First-principles data

Q: What does HSE06 ΔSCF on r2SCAN+rVV10 geometries give for a surface Ga atom (bonded to 3 O, and to O of the adsorbate; 1.1 Å below the adsorbate-free surface's top heavy atom) beside the adsorbed product of the step O-AlMe(OiPr)* + H2O → O-Al(OH)(OiPr)* + CH4 (earlier: AlMe2(OiPr) monomer binds at O-H and loses Me as CH4) on a-InGaZnO₄ with OH coverage of 6.9 nm⁻² (coverage 0.86 per nm²) (remark: its lab check passed, but had no case like this; one small patch, and a learned potential made the glass; the surface is metastable, as it has a lower form; the product may have lower forms)?
A: The gallium 2p3/2 core-electron binding energy shift (ΔCEBE) from the same level in the substrate is 0.86 eV.